DFT results

Calculations on hexagonal pentaniobium trisilicide with r2SCAN meta-GGA yield a share of the equilibrium shape on {0001} of 0.7 %.
With HSE06 hybrid DFT, we obtain for La3Ga5HfO14 (P321) a computed least direct gap of 5.61 eV and a computed band gap with spin-orbit coupling of 5.57 eV.
Calculations on Cd(C5H3O2N2)(N3) (P21/c) with r2SCAN meta-GGA yield a density of 2.35 g/cm³, an energy above competing phases of 274 meV/atom and a cohesive energy of 4.87 eV/atom.
With PBE0, we obtain for Ba7Mg(O2)8 (Cm) (no spin) a formation energy of -1.82 eV per atom.
With r²SCAN+rVV10, we obtain for orthorhombic Pb23CdO24(010) surface (Amm2) a surface energy of 0.69 J/m².
Calculations on InGe7F32 (I-43m) with optB86b-vdW (remark: the magnetic order is undecided) yield a net magnetic moment of 0.03 μB per atom.
Calculations on orthorhombic La3Co2Al3 (Cmcm) with r2SCAN meta-GGA yield a volume of 22.0 Å³ per atom.
With r2SCAN meta-GGA, we obtain for monoclinic Ni5B2 (C2/c) a formation energy of -0.26 eV per atom.
With r2SCAN meta-GGA, we obtain for tetragonal Be8AlSn7As16(112) surface (I-4) a surface energy of 0.87 J/m².
With r2SCAN meta-GGA, we obtain for monoclinic Fe8Co2Ge (C2/m) a computed band gap of 0.00 eV.
With r2SCAN meta-GGA, we obtain for tetragonal ScNb2O6 (P42/mnm) a bulk modulus of 213 GPa.
With r2SCAN meta-GGA, we obtain for Ir4Al3Si (I4/mmm) a formation energy of -0.87 eV per atom.